(101̄0) surface of AlN with one NH₂ group bonded to each outermost aluminum and one hydrogen atom to each outermost nitrogen, band of the N-H stretch of hydrogen-bonded NH bonded to three Al (one mode per cell) at the reacting site after the step N-H* + SiMe3(NMe2) → N-SiMe3* + HNMe2, 0.9 nm² cell by DFT-PBEsol (remark: the product may have lower forms) -> mean internuclear distance r of the bonds taking part in the stretch 1.049 Å
amorphous SiO₂ slab bearing 4.1 OH per square nanometer of surface, band of the Si-O stretch of OH bonded to Si (mixed with the motion of the slab's own bonds; Si-O stretch of O bonded to Hf and Si; one mode per cell) at the reacting site before the step O-H* + (O)2HfCl2* → (O)3HfCl* + HCl (earlier: HfCl4 binds at O-H and loses Cl as HCl, then the grafted group loses Cl as HCl to another O-H), 1.5 nm² cell by r2SCAN+rVV10 (remark: one small patch, and a learned potential made the glass) -> mean internuclear distance r of the bonds taking part in the stretch 1.602 Å, Cartesian spring constant between the bonded atoms along the internuclear axis 30.9 eV/Å², portion of the band attributable to the stated motion 43 %
Si(110) covered with hydrogen except at the reacting site, band of the Ge-H stretch of GeH bonded to Ge and two Si (one mode per cell) at the reacting site after the step SiH4(g) → SiH3* + H* (at two bonded surface atoms (bare Ge and bare Ge)), 1.3 nm² cell by DFT-PBEsol (remark: the product may have lower forms) -> mean internuclear distance r of the bonds taking part in the stretch 1.550 Å
uncovered (0001) face of ruthenium, band of the Ru-O stretch of O bonded to Mo and Ru (the lower in wavenumber of 2 such; one mode per cell) at the reacting site after the step MoO2Cl2 → MoO2Cl* + Cl*, 1.0 nm² cell by DFT-PBEsol (remark: the product may have lower forms) -> mean internuclear distance r of the bonds taking part in the stretch 2.057 Å
GaN(0001), with NH2 on three in four of the top Ga atoms and NH3 on the rest, band of the N-H stretch of hydrogen-bonded NH3 bonded to Ga (mixed with the N-H stretch of hydrogen-bonded NH2 bonded to Ga; the highest in wavenumber of 3 such; 3 modes per cell), 1.0 nm² cell by r2SCAN+rVV10 (remark: the slab has an unscreened polarization field) -> mean internuclear distance r of the bonds taking part in the stretch 1.024 Å, Cartesian spring constant between the bonded atoms along the internuclear axis 37.0 eV/Å², portion of the band attributable to the stated motion 77 %, hydrogen-to-nitrogen distance in the hydrogen bond 2.14 Å
hydroxylated β-Ga2O3(010), with 5.8 terminal OH and 5.8 bridging OH per nm², band of the O-H stretch of hydrogen-bonded OH bonded to Ga (2 modes per cell), 1.4 nm² cell by rev-vdW-DF2 -> mean internuclear distance r of the bonds taking part in the stretch 0.988 Å
β-Si₃N₄(0001) with surface densities of 6.0 nm⁻² for OH and 6.0 nm⁻² for NH, band of the Si-O stretch of OH bonded to Si (mixed with the antisymmetric Si-N stretch of NH bonded to two Si; motion of the slab's own bonds; 15 modes per cell), 1.5 nm² cell by r2SCAN+rVV10 -> mean internuclear distance r of the bonds taking part in the stretch 1.632 Å, Cartesian spring constant between the bonded atoms along the internuclear axis 26.0 eV/Å², portion of the band attributable to the stated motion 39 %
fluorinated bixbyite In2O3(111), with 10.1 F per nm², band of the In-F stretch of F bonded to In (one mode per cell), 1.8 nm² cell by DFT-PBEsol (remark: one of several forms of this termination) -> mean internuclear distance r of the bonds taking part in the stretch 1.966 Å
Si0.5Ge0.5(100)-(2×1), with one H on each dimer atom, band of the Si-H stretch of SiH bonded to three Ge (one mode per cell) at the reacting site before the step Si-H* + HfCl4 → Si-HfCl3* + HCl, 1.2 nm² cell by DFT-PBEsol (remark: one random arrangement of the alloy) -> mean internuclear distance r of the bonds taking part in the stretch 1.506 Å
H/Ge(110) at 1 ML coverage (one H atop each surface Ge), band of the Ge-H stretch of GeH bonded to three Ge (12 modes per cell), 1.4 nm² cell by DFT-PBEsol -> mean internuclear distance r of the bonds taking part in the stretch 1.552 Å
bare Mo(110), band of the antisymmetric C-H stretch of CH3 bonded to C (2 modes per cell) at the reacting site after the step EtSH → SEt* + H* (EtSH dissociates at a bond to H), 1.1 nm² cell by DFT-PBEsol (remark: the product may have lower forms) -> mean internuclear distance r of the bonds taking part in the stretch 1.103 Å
bare α-Al₂O₃(0001) slab, band of the antisymmetric N-C stretch of CH3 bonded to N (mixed with the skeletal bend at Al bonded to N and three O; one mode per cell) at the reacting site after the step SiMe3(NMe2) → SiMe3* + NMe2*, 1.4 nm² cell by DFT-PBEsol (remark: the product may have lower forms) -> mean internuclear distance r of the bonds taking part in the stretch 1.441 Å
OH-covered monoclinic HfO₂(1̄11) (2.3 terminal OH nm⁻², 2.3 bridging OH nm⁻²), band of the antisymmetric Hf-O stretch of O bonded to two Hf (mixed with the skeletal bend at Hf bonded to seven O; one mode per cell) at the reacting site before the step (O)2HfCl2* + H2O → (O)2HfCl(OH)* + HCl (earlier: HfCl4 binds at O-H and loses Cl as HCl, then the grafted group loses Cl as HCl to another O-H), 1.3 nm² cell by r2SCAN+rVV10 -> mean internuclear distance r of the bonds taking part in the stretch 1.916 Å, Cartesian spring constant between the bonded atoms along the internuclear axis 21.4 eV/Å², portion of the band attributable to the stated motion 69 %